Calculated properties

With r2SCAN meta-GGA, we obtain for an N DB with two Si back bonds near the Si3N4/Al0.25Ga0.75N interfaces on the polar faces (4.8 Å into the amorphous Si3N4 from interface 2, the N face, (000-1), of Al0.25Ga0.75N against Si3N4, total charge 0, reaction: N-H → bare N + H on a nearby anion) (remark: one path at one site in one model; not checked against measurements) an energy of the initial state relative to the neutral passivated site alone of 0.26 eV, an energy of the transition state relative to the neutral passivated site alone of 0.41 eV and an energy of the final state relative to the neutral passivated site alone of 0.07 eV.
With RPBE, we obtain for an O dangling bond (backed by one Al) near the interface of amorphous Al2O3 on monolayer WSe2 (1.1 Å into the amorphous Al2O3 from interface 2, total charge 0, reaction: O-H → bare O + H on a nearby anion) (remark: one path at one site in one model; not checked against measurements) an energy of the initial state relative to the neutral passivated site alone of 0.24 eV, an energy of the transition state relative to the neutral passivated site alone of 1.05 eV and an energy of the final state relative to the neutral passivated site alone of 0.94 eV.